tetragonal BiIn in I4/m, tetragonal by DFT (r2SCAN) => lattice constant a 12.16 Å, lattice constant c 3.282 Å, density 8.862 g/cm³, mean distance to the nearest neighbour 3.176 Å, shortest distance between two atoms 3.176 Å